Simulation summary

According to DD-PBE0 on HSE06 geometries, a boron–boron defect pair (B_C–B_C) in C (space group Fd3̄m, No. 227) (charge -1, spin 1/2, about D3d symmetry, nucleus: C with 3 C at 1.53 to 1.54 Å and 1 B at 1.56 Å, 1.56 Å from the atom with the most spin, mean of 6 alike) has an A_iso(¹³C) of 2.04 MHz, an axial component b of the carbon-13 hyperfine tensor (A∥ = a + 2b) of 3.16 MHz and a ∫(ρ↑ − ρ↓) dV over the atom's Voronoi cell of 0.019 electrons.